Calculated properties

## Lu4SnC2Sb (space group P-6m2)
DFT-PBEsol results
lowest optical phonon at the zone centre (negative if imaginary): 40.54 cm⁻¹

## AgMg2AlTe4 (space group I-42m), external pressure of 1.5 GPa
DFT (r2SCAN) results
remark: without LO-TO splitting
highest zone-center phonon frequency: 318 cm⁻¹

## Ca2YS3 (space group P-3m1), [0001] axis strained uniaxially by -1.5%
hybrid DFT (HSE06) results
density of states within about 0.2 eV of the Fermi level: 0.206 states/eV per atom
energy relative to the unstrained cell: 1.540 meV/atom
uniaxial stress, positive in tension: -1.489 GPa

## CaSn2Se3 (space group Immm), shear strain of +2.25% between the [001] and [010] directions
SG4 results
computed smallest direct gap: 0.563 eV

## Os4Al3Si (space group P4/mmm)
hybrid DFT (HSE06) results
volume: 13 Å³ per atom

## Ta2SiGe (space group Amm2)
hybrid DFT (HSE06) results
computed band gap: 0.0 eV

## LaCuSb (space group P63/mmc)
DFT-PBEsol results
resistivity at 300 K: 86 μΩ cm

## Cs2NaTlF6 (space group Fm-3m)
DFT-PBEsol results
computed smallest direct gap: 3.747 eV

## LaCu2Zn2 (space group I4/mmm), biaxially strained by +2% in the (110) plane
DFT (r2SCAN) results
density of states within about 0.2 eV of the Fermi level: 0.607 states/eV per atom
energy relative to the unstrained cell: 1.137 meV/atom
mean in-plane stress, positive in tension: 0.558 GPa

## Cs3Rb5Se4 (space group Pm)
DFT (r2SCAN) results
remark: doubtful
hole mass (harmonic mean over directions): 1.855 m_e

## NiCo3 (space group Pm-3m), keeping the MoCo3 lattice
LAK results
remark: doubtful: a control may not isolate what it is meant to, or may not be quite as described
density of states within about 0.2 eV of the Fermi level: 0.630 states/eV per atom
mean Fermi velocity: 4.077 10⁵ m/s
spin polarisation near the Fermi level: -62.25 %
largest spin moment on one atom: 2.087 μB

## HgMn3STe3 (space group Amm2)
DFT-PBEsol results
remark: not the ground state
volume: 29 Å³ per atom

## Sr6Se3TeS2 (space group C2/m), keeping the Ba6Se3TeS2 lattice
hybrid DFT (HSE06) results
mean distance to the nearest neighbour: 3.207 Å
mean distance from the Sr site to its 6 nearest neighbours: 3.318 Å

## chalcopyrite ZnGeP2 (space group I-42d), +1% biaxial strain in the (110) plane, other dimensions held
DFT-PBEsol results
energy relative to the unstrained cell: 2.466 meV/atom
mean in-plane stress, positive in tension: 1.964 GPa

## RuAu (space group P-3m1)
hybrid DFT (HSE06) results
bulk modulus: 203 GPa

## Ba2CuAu (space group P63/mmc), [1-100] axis strained uniaxially by -0.75%
DFT (r2SCAN) results
lowest optical phonon at the zone centre (negative if imaginary): 10.43 cm⁻¹

## Cu2SiSe3 (space group Imm2), external pressure of 0.5 GPa
DFT (r2SCAN) results
lowest optical phonon at the zone centre (negative if imaginary): 52.62 cm⁻¹

## Ga4AlP5 (space group I-4m2)
GFN1-xTB (tight binding) results
remark: without LO-TO splitting
highest zone-center phonon frequency: 394 cm⁻¹

## CsNaSeF6 (space group P312)
DFT (r2SCAN) results
volume: 20 Å³ per atom

## Zr3Ga (space group Pmmn), keeping the Ti3Ga lattice
r2SCAN+SOC results
density of states within about 0.2 eV of the Fermi level: 0.911 states/eV per atom

## MgHfGa2 (space group P4/mmm)
DFT-PBEsol results
lowest optical phonon at the zone centre (negative if imaginary): 127.5 cm⁻¹
resistivity from phonons at 300 K (in the basal plane): 10.90 μΩ cm
resistivity from phonons at 300 K (along c): 9.434 μΩ cm
electron-phonon coupling constant λ: 0.287
electrons' mean free path at 300 K: 13.10 nm

## Li3Ag2AuF6 (space group C2/m)
DFT (r2SCAN) results
lowest optical phonon at the zone centre (negative if imaginary): 74.39 cm⁻¹
mean electronic relative permittivity: 4.028
long-wavelength refractive index (mean over directions): 2.007

## Al2AsSb (space group Pmn21), at 3 GPa
DFT-PBEsol results
remark: without LO-TO splitting
highest zone-center phonon frequency: 372 cm⁻¹

## MoWGe2Si2 (space group C2/m)
DFT-PBEsol results
longitudinal speed of sound in a polycrystal: 6.779 km/s
transverse speed of sound in a polycrystal: 4.263 km/s
elastic Debye temperature: 578.6 K

## Pt2AuZn3 (space group P4/mmm), external pressure of 1.5 GPa
WC results
density of states within about 0.2 eV of the Fermi level: 0.263 states/eV per atom

## SiN2 (space group Pa-3)
DFT-PBEsol results
volume: 7 Å³ per atom

## WV2S2Se4 (space group Cm), keeping the WMo2S2Se4 lattice
r2SCAN+D3(BJ) results
density of states within about 0.2 eV of the Fermi level: 0.185 states/eV per atom
spin polarisation near the Fermi level: -14.69 %
largest spin moment on one atom: 1.148 μB

## LaMn2Ga2 (space group I4/mmm)
DFT-PBEsol results
remark: not the ground state
lowest optical phonon at the zone centre (negative if imaginary): 112.3 cm⁻¹

## Ge5SSeTe3 (space group Cm), -1% biaxial strain in the (001) plane
DFT (r2SCAN) results
volume: 26 Å³ per atom

## BaLuO6I (space group P312), biaxially strained by +2% in the (0001) plane
BLYP results
computed smallest direct gap: 1.019 eV

## Hf2SnSiO8 (space group Cmm2)
hybrid DFT (HSE06) results
computed smallest direct gap: 4.759 eV
hole mass (harmonic mean over directions): 1.962 m_e

## NbNi2Al3 (space group P4/mmm)
DFT (LDA) results
remark: doubtful: it includes the strain energy of another functional's geometry
formation energy: -0.6 eV per atom